DFT results

rev-vdW-DF2 gives the band of the bend of OH bonded to Hf and Si (one mode per cell) at the reacting site after the step Al-O-H* + HfCl4 → Al-O-HfCl3* + HCl (earlier: AlMe3 monomer binds at O-H and loses Me as CH4, then H2O replaces the grafted group's Me with OH, releasing CH4 (twice)) on hydroxylated α-cristobalite SiO2(101) (single silanols, 4.9 OH/nm²) (cell area 1.6 nm²) (remark: such values missed their lab check in r2SCAN+rVV10; the product may have lower forms) a harmonic frequency ω of 1174 cm-1.